DFT results

Within r²SCAN, monoclinic Sc8CoPd2 (space group No. 12) is found to have an electrons per atom (filled shells, Sc 3d) of 1.9, a band centre from the Fermi level (filled shells, Sc 3d) of -1.32 eV, an electrons per atom (filled shells, Co 3d) of 7.9, a band centre from the Fermi level (filled shells, Co 3d) of -2.01 eV, an electrons per atom (filled shells, Pd 4d) of 9.2 and a band centre from the Fermi level (filled shells, Pd 4d) of -3.64 eV.
Within r2SCAN+rVV10, CaLa2AlN (space group P4/mmm) is found to have an electrons per atom (filled shells, La 5d) of 1.9, a band centre from the Fermi level (filled shells, La 5d) of -1.73 eV, an electrons per atom (filled shells, La 4f) of 0.2, a band centre from the Fermi level (filled shells, La 4f) of -1.74 eV, an electrons per atom (filled shells, Al 3p) of 2.6 and a band centre from the Fermi level (filled shells, Al 3p) of -0.84 eV.
orthorhombic Ca3NiGa2 (space group No. 62) was studied in r²SCAN, where its electrons per atom (filled shells, Ni 3d) equals 9.0, its band centre from the Fermi level (filled shells, Ni 3d) equals -1.76 eV, its electrons per atom (filled shells, Ga 4s) equals 1.6, its band centre from the Fermi level (filled shells, Ga 4s) equals -6.10 eV, its electrons per atom (filled shells, Ga 4p) equals 3.1 and its band centre from the Fermi level (filled shells, Ga 4p) equals -1.59 eV.
Na2SnTeO6 (space group P-31c) was studied in r²SCAN, where its electrons per atom (filled shells, Te 5p) equals 1.3, its band centre from the valence band top (filled shells, Te 5p) equals -4.62 eV, its electrons per atom (filled shells, O 2p) equals 5.0 and its band centre from the valence band top (filled shells, O 2p) equals -1.77 eV.
Within r²SCAN, Ti4AuGaN2 (space group P-6m2) is found to have an electrons per atom (filled shells, Ti 3d) of 2.7, a band centre from the Fermi level (filled shells, Ti 3d) of -2.59 eV, an electrons per atom (filled shells, Au 5d) of 9.6, a band centre from the Fermi level (filled shells, Au 5d) of -4.95 eV, an electrons per atom (filled shells, Ga 4s) of 1.2 and a band centre from the Fermi level (filled shells, Ga 4s) of -6.28 eV.
Within r²SCAN, tetragonal Pt7InAs2 (space group No. 139) is found to have an electrons per atom (filled shells, Pt 5d) of 9.0, a band centre from the Fermi level (filled shells, Pt 5d) of -3.47 eV, an electrons per atom (filled shells, In 5s) of 1.1, a band centre from the Fermi level (filled shells, In 5s) of -7.02 eV, an electrons per atom (filled shells, In 5p) of 2.1 and a band centre from the Fermi level (filled shells, In 5p) of -4.81 eV.
Within r²SCAN, tetragonal Pd9In2Sn (space group No. 123) is found to have an electrons per atom (filled shells, Sn 5s) of 1.4, a band centre from the Fermi level (filled shells, Sn 5s) of -7.60 eV, an electrons per atom (filled shells, Sn 5p) of 2.3 and a band centre from the Fermi level (filled shells, Sn 5p) of -4.20 eV.
monoclinic Ca2Co2Sn2C (space group No. 12) was studied in r²SCAN, where its electrons per atom (filled shells, C 2p) equals 3.4 and its band centre from the Fermi level (filled shells, C 2p) equals -3.85 eV.
In3Al (space group R-3m) was studied in r²SCAN, where its electrons per atom (filled shells, In 5s) equals 1.3, its band centre from the Fermi level (filled shells, In 5s) equals -4.56 eV, its electrons per atom (filled shells, In 5p) equals 1.7, its band centre from the Fermi level (filled shells, In 5p) equals -3.85 eV, its electrons per atom (filled shells, Al 3p) equals 1.8 and its band centre from the Fermi level (filled shells, Al 3p) equals -3.83 eV.
Within r²SCAN, Pt9Si2Sb (space group P4/mmm) is found to have an electrons per atom (filled shells, Sb 5p) of 3.0 and a band centre from the Fermi level (filled shells, Sb 5p) of -6.30 eV.
Within r²SCAN, CaPt2O6 (space group P-31m) is found to have an electrons per atom (filled shells, Pt 5d) of 7.3, a band centre from the Fermi level (filled shells, Pt 5d) of -4.60 eV, an electrons per atom (filled shells, O 2p) of 4.9 and a band centre from the Fermi level (filled shells, O 2p) of -3.54 eV.
Within r2SCAN+rVV10, orthorhombic C8H8N2 (space group No. 19) is found to have an electrons per atom (filled shells, C 2p) of 2.8, a band centre from the valence band top (filled shells, C 2p) of -4.78 eV, an electrons per atom (filled shells, H 1s) of 0.7, a band centre from the valence band top (filled shells, H 1s) of -5.79 eV, an electrons per atom (filled shells, N 2p) of 3.4 and a band centre from the valence band top (filled shells, N 2p) of -5.06 eV.
Within r2SCAN+rVV10, orthorhombic C6H4Cl2N2NiS (space group No. 51) is found to have an electrons per atom (filled shells, Ni 3d) of 8.3, a band centre from the valence band top (filled shells, Ni 3d) of -1.97 eV, an electrons per atom (filled shells, C 2p) of 2.8, a band centre from the valence band top (filled shells, C 2p) of -5.09 eV, an electrons per atom (filled shells, N 2p) of 3.6 and a band centre from the valence band top (filled shells, N 2p) of -5.24 eV.
Within r²SCAN, orthorhombic La3RhO7 (space group No. 63) is found to have an electrons per atom (filled shells, La 5d) of 1.1, a band centre from the valence band top (filled shells, La 5d) of -2.78 eV, an electrons per atom (filled shells, La 4f) of 0.2, a band centre from the valence band top (filled shells, La 4f) of -1.80 eV, an electrons per atom (filled shells, Rh 4d) of 6.7 and a band centre from the valence band top (filled shells, Rh 4d) of -4.09 eV.
Within r²SCAN, tetragonal LaNi2SbP (space group No. 129) is found to have an electrons per atom (filled shells, Sb 5s) of 1.5, a band centre from the Fermi level (filled shells, Sb 5s) of -10.18 eV, an electrons per atom (filled shells, Sb 5p) of 3.6, a band centre from the Fermi level (filled shells, Sb 5p) of -3.68 eV, an electrons per atom (filled shells, P 3p) of 3.6 and a band centre from the Fermi level (filled shells, P 3p) of -4.12 eV.
La2IrTe (space group R3m) was studied in r2SCAN+rVV10, where its electrons per atom (filled shells, La 5d) equals 2.0, its band centre from the Fermi level (filled shells, La 5d) equals -2.71 eV, its electrons per atom (filled shells, La 4f) equals 0.2, its band centre from the Fermi level (filled shells, La 4f) equals -2.17 eV, its electrons per atom (filled shells, Ir 5d) equals 8.1 and its band centre from the Fermi level (filled shells, Ir 5d) equals -2.41 eV.
Within r²SCAN, monoclinic Ca3La2Si4 (space group No. 14) is found to have an electrons per atom (filled shells, La 5d) of 2.1, a band centre from the valence band top (filled shells, La 5d) of -1.92 eV, an electrons per atom (filled shells, La 4f) of 0.2, a band centre from the valence band top (filled shells, La 4f) of -1.15 eV, an electrons per atom (filled shells, Si 3p) of 3.5 and a band centre from the valence band top (filled shells, Si 3p) of -1.74 eV.
monoclinic ZnMo6Te6 (space group No. 5) was studied in r2SCAN+rVV10, where its electrons per atom (filled shells, Zn 3d) equals 10, its band centre from the Fermi level (filled shells, Zn 3d) equals -8.25 eV, its electrons per atom (filled shells, Mo 4d) equals 5.2, its band centre from the Fermi level (filled shells, Mo 4d) equals -3.08 eV, its electrons per atom (filled shells, Te 5s) equals 1.8 and its band centre from the Fermi level (filled shells, Te 5s) equals -11.96 eV.
LaPdAg (space group Pmma) was studied in r²SCAN, where its electrons per atom (filled shells, La 5d) equals 2.0, its band centre from the Fermi level (filled shells, La 5d) equals -2.39 eV, its electrons per atom (filled shells, La 4f) equals 0.2, its band centre from the Fermi level (filled shells, La 4f) equals -2.24 eV, its electrons per atom (filled shells, Pd 4d) equals 9.3 and its band centre from the Fermi level (filled shells, Pd 4d) equals -3.11 eV.
Within r²SCAN, monoclinic BaInAmO4 (space group No. 14) is found to have an electrons per atom (filled shells, Ba 5p) of 5.8, a band centre from the valence band top (filled shells, Ba 5p) of -12.70 eV, an electrons per atom (filled shells, In 5s) of 0.5, a band centre from the valence band top (filled shells, In 5s) of -6.80 eV, an electrons per atom (filled shells, In 5p) of 0.7 and a band centre from the valence band top (filled shells, In 5p) of -4.71 eV.
Within r²SCAN, tetragonal KFeIrP2 (space group No. 119) is found to have an electrons per atom (filled shells, P 3p) of 3.8 and a band centre from the Fermi level (filled shells, P 3p) of -4.25 eV.
triclinic LaAlO3 (space group No. 2) was studied in r²SCAN, where its electrons per atom (filled shells, O 2p) equals 5.0 and its band centre from the valence band top (filled shells, O 2p) equals -1.64 eV.
trigonal RbNiFeF6 (space group No. 149) was studied in r2SCAN+U, where its electrons per atom (filled shells, Rb 4p) equals 6.0, its band centre from the valence band top (filled shells, Rb 4p) equals -7.35 eV, its electrons per atom (filled shells, Ni 3d) equals 8.1, its band centre from the valence band top (filled shells, Ni 3d) equals -1.39 eV, its electrons per atom (filled shells, Fe 3d) equals 5.5 and its band centre from the valence band top (filled shells, Fe 3d) equals -5.46 eV.
Within r2SCAN+rVV10, triclinic C12H8F2OS (space group No. 2) is found to have an electrons per atom (filled shells, C 2p) of 2.8, a band centre from the valence band top (filled shells, C 2p) of -4.69 eV, an electrons per atom (filled shells, H 1s) of 0.7, a band centre from the valence band top (filled shells, H 1s) of -5.70 eV, an electrons per atom (filled shells, O 2p) of 4.7 and a band centre from the valence band top (filled shells, O 2p) of -3.92 eV.